Computed values

Q: What does ωB97M(2) with measured sublimation enthalpies give for the reaction Ru(acac)2(CO)2(g) + 2 CH3OH(g) → Ru(s) + 9/2 C2H4(g) + 3 CO2(g) + 2 HCHO(g) (acac: acetylacetonate) (remark: the same calculation in ωB97M-V missed its lab check)?
A: The reaction enthalpy at 298 K is 3.95 eV.

Task: estimate the PBE0-D3(BJ)//ωB97X-D3(BJ) result for the gas-phase dissociative electron attachment e⁻ + GaMe3(OH2) → GaMe2(OH2) + CH3⁻ (remark: not checked against measurements).
Answer: thermochemical threshold energy at 0 K 3.27 eV

Q: What does PBE0-D3(BJ)//ωB97X-D3(BJ) give for the loss of H2O from GaCl(OH2) to give GaCl in the gas phase (remark: not checked against measurements)?
A: The bond dissociation energy at 0 K is 0.30 eV.

Q: What does DFT (r2SCAN) give for the aluminum–oxygen complex (Al_Zn–O_i) in InGaZnO4 (P2/m) (Ga and Zn ordered in rows, charge +1, C1 symmetry, local vibrational mode: the 3rd highest of 4) (remark: its lab check passed, but had no case like this; may lie within the host's longitudinal optical band)?
A: The harmonic wavenumber is 718 cm-1 and the harmonic wavenumber (¹⁸O in place of ¹⁶O at the defect's O) is 712 cm-1.

Task: estimate the RPBE ΔSCF on r2SCAN+rVV10 geometries result for a surface Mo atom (bonded to H and 10 Mo, and to B of the adsorbate; 0.1 Å above the adsorbate-free surface's top heavy atom; one of 3 alike) beside the adsorbed product of the step BH3 → BH2* + H* on adsorbate-free Mo(110) (coverage = 0.89/nm2) (remark: its lab check passed, but had no case like this; the product may have lower forms).
Answer: core-level Mo 3d5/2 binding energy (from the Fermi level, calibrated to one measured line) 227.82 eV and core-level Mo 3d5/2 binding-energy shift (relative to the substrate's own line) -0.07 eV

Task: estimate the LC-ωPBE-D3(BJ)/SMD//B3LYP-D4 with no outer waters result for the aqueous conversion of [Cu(C3H5O3)(H2O)4]⁺ (octahedral, doublet, ligand bound by 1 alcohol OH and 1 carboxyl O, protonated at coordinated alcohol O) to [Cu(C3H5O3)(H2O)3]⁺ (square pyramidal, doublet, ligand bound by 1 alcohol OH and 1 carboxyl O, protonated at coordinated alcohol O) (balanced by liquid water; ligand, in any protonation state: L-lactate) (remark: not checked against measurements).
Answer: standard Gibbs energy change at 25 °C -4.7 kJ/mol

Task: estimate the ωB97M-V//r2SCAN+rVV10 result for the reaction O-H* + HfCl4 → O-HfCl3* + HCl on amorphous SiO2 with 4.1 OH/nm² (1.45 nm² periodic slab model) (remark: not checked against measurements; one patch of a glass that a learned potential made; the slab has a lower form).
Answer: reaction energy (from the separated reactants to the adsorbed products) -1.16 eV, reaction energy (from the separated reactants to the separated products) -0.67 eV and desorption energy of the gaseous product 0.49 eV

Q: What does harmonic transition-state theory on r2SCAN+rVV10//rev-vdW-DF2 give for the reaction cyclo[CH2CH2CH2CHCHCH]* → chd* + H* on Si-terminated tetragonal MoSi2(112) (chd: 1,3-cyclohexadiene) (remark: the same calculation in rev-vdW-DF2 missed its lab check on barriers; the barrier may be too low, as DFT didn't follow the whole path)?
A: The log10 of the forward rate constant in s⁻¹ (200 °C) is 5.0, the log10 of the forward rate constant in s⁻¹ (300 °C) is 6.6, the log10 of the forward rate constant in s⁻¹ (400 °C) is 7.7 and the log10 of the backward rate constant in s⁻¹ (300 °C, per site at unit coverages) is 2.8.

Q: What does DFT (r2SCAN) give for an In atom (with a share of the trapped electrons; neighbours O at 2.19, 2.20, 2.24, 2.28 and 2.63 Å; nearest metal Ga at 2.78 Å; 1.84 Å from the defect) at an O vacancy (charge 0; the missing O was bonded to 2 In and 1 Ga; nearest metals Ga at 1.4 Å, In at 1.8 Å, In at 2.3 Å, Zn at 2.7 Å and Zn at 3.4 Å) in amorphous In-Ga-Zn-O (In:Ga:Zn = 4:2:3) (remark: not checked against measurements; a learned potential made the glass; with the core hole its sign may differ)?
A: The initial-state In 1s binding-energy shift (relative to its element's mean in the defect-free film) is 0.26 eV and the initial-state In 1s binding-energy shift (relative to the same atom without the defect) is 0.24 eV.

Task: estimate the ωB97M-V//r2SCAN+rVV10 result for MeSH adsorbed on bare Si(100), with buckled dimers (p(2×2)) (coverage 0.85 per nm², reacted: split into CH3S (on Si) and H (on Si), 1 S-H bond opened) (remark: the same calculation in r2SCAN+rVV10 missed its lab check; other products may be lower).
Answer: reactive adsorption energy from the gas (negative if exothermic) -2.87 eV

Task: estimate the rev-vdW-DF2 on r2SCAN+rVV10 geometries result for one Co atom on free-standing graphene with a divacancy whose 4 rim atoms each carry one H (remark: not checked against measurements; a trap on the path costs more to leave; assumes that the spin changes freely).
Answer: barrier to pass through the sheet from where it lands 0.28 eV

Task: estimate the r2SCAN with HSE06 band edges result for interstitial manganese in zincblende Ge0.5Si0.5 (remark: a lower state may be missing; less sure for a partly filled d or f shell; a charge may not be stable).
Answer: transition level above valence band (+2/+1) 0.24 eV and transition level below conduction band (+2/+1) 0.86 eV

Task: estimate the ωB97M-V/SMD//B3LYP-D4 result for the aqueous oxidation of the Si-Si bond of Si(OSiH3)3-SiH3 (a cluster model of silicon under its native oxide) by HO2⁻ (3 extra explicit H2O, [etchant] = 1 M, multistep oxidation pathway) (remark: this method missed its lab check).
Answer: Gibbs energy of the reactant complex relative to the separated reactants (25 °C) 29.0 kJ/mol, Gibbs energy of the intermediate relative to the separated reactants (adduct, 25 °C) -1.1 kJ/mol, Gibbs energy of the second transition state relative to the separated reactants (Si-O forms, Si-Si breaks, O-O breaks and H transfer, 25 °C) 28.0 kJ/mol and Gibbs energy of the product complex relative to the separated reactants (25 °C) -551.9 kJ/mol

Task: estimate the DFT (PBEsol) result for polar orthorhombic (Pca21) ZrO2 with La on 3.12% of the cation sites and Ta on 3.12% of the cation sites (stress-free, one quasi-random Zr30LaTaO64 cell, uniform polarization reversal with the polar and spacer layers swapping roles) (remark: not checked against measurements).
Answer: energy of the reversed state relative to the start, with the dopants left in place -0.1 meV per formula unit and spontaneous polarization (half the charge switched along c) 53.3 μC/cm²

Q: What does HSE06 on r2SCAN geometries give for an In atom (bonded to 5 O; 2.68 Å from the defect) at interstitial H (charge -1; as a hydroxyl; nearest metals In at 2.7 Å, In at 2.8 Å, In at 2.8 Å, In at 2.8 Å and In at 2.9 Å) in a-InZnO (In:Zn = 5:1) (remark: such values missed their lab check, which had only other elements; a learned potential made the glass; metals trap two of the electrons, and in HSE06 such forms are almost never as stable as charge +1; includes a lasting rearrangement of the glass)?
A: The quadrupole coupling C_Q of ¹¹⁵In is 167 MHz.

Task: estimate the DFT (r2SCAN) result for Al segregated at the Σ3 (112)[1-10] symmetric tilt grain boundary in fcc Cu (on the most open Cu site of the GB, 1 solute/0.63 nm²) (remark: this method missed its lab check).
Answer: segregation energy from a substitutional site in bulk Cu (negative if bound) -0.09 eV

Q: What does PBE0-D3(BJ)//ωB97X-D3(BJ) give for HfCl(OH)⁺ formation from gas-phase HfCl2(OH) (e⁻ + HfCl2(OH) → HfCl(OH)⁺ + Cl + 2e⁻) (remark: not checked against measurements)?
A: The thermochemical threshold energy at 0 K is 12.15 eV.

Task: estimate the ωB97M-V/SMD//B3LYP-D4 result for the aqueous cleavage of the Si-C bond of Si(OSiH3)(OH)2-CH3 (a cluster model of a low-k organosilicate) by HF2⁻ (3 further explicit waters, etchant at 1 mol/L, associative path) (remark: this method missed its lab check).
Answer: Gibbs energy barrier at 25 °C (largest rise from the reactants or any minimum reached first) 153.7 kJ/mol, log10 of the Eyring rate per bond in s⁻¹ (25 °C, 1 mol/L of etchant) -14.1 and log10 of the second-order Eyring rate constant per bond in L mol⁻¹ s⁻¹ (25 °C, dilute limit) -14.1

Q: What does DFT (r2SCAN) give for layered hexagonal (held flat) ZnO with Cd on 41.7% of the cation sites (stress-free, one quasi-random Zn28Cd20O48 cell) (remark: not checked against measurements)?
A: The energy relative to the wurtzite phase is 85.0 meV per formula unit.

Q: What does rev-vdW-DF2 give for the CHCHO* fragmentation step giving HCO* + CH* on an Ir(111) slab (remark: not checked against measurements)?
A: The reaction energy (each species adsorbed separately) is -0.42 eV.

Q: What does ωB97M-V//ωB97X-D3(BJ) give for the gas-phase dissociation BEt2Cl⁻ → BEt2 + Cl⁻ (remark: not checked against measurements; the ion is at best metastable)?
A: The dissociation energy at 0 K is 1.43 eV.

Q: What does ωB97X-D3(BJ) give for gaseous AlMe2(NEtMe)⁻ (doublet, anion of: (ethylmethylamido)dimethylaluminium) (remark: the ion is at best metastable)?
A: The Al-C distance (center to ligand) is 2.005 Å, the Al-N distance is 1.854 Å, the C-Al-C angle is 113 degrees and the C-Al-N angle is 110 degrees.

Task: estimate the binary-encounter-Bethe (BEB) theory on Hartree-Fock orbitals with an ωB97M-V threshold result for gaseous YI2 (name: yttrium diiodide) (remark: not checked against measurements; Hartree-Fock's electronic state may differ from DFT's).
Answer: total electron-impact ionization cross section at 50 eV 15.7 Å², total electron-impact ionization cross section at 70 eV 15.2 Å², total electron-impact ionization cross section at 100 eV 13.8 Å², total electron-impact ionization cross section at 200 eV 9.98 Å², total electron-impact ionization cross section at 500 eV 5.47 Å² and total electron-impact ionization cross section at 1000 eV 3.23 Å²

Q: What does r2SCAN+rVV10 give for S/Al(110) with 2.2 S atoms nm⁻² adsorbed on the originally clean surface (in-plane supercell area: 0.90 nm2)?
A: The number of broken back bonds in the cell is 0.0.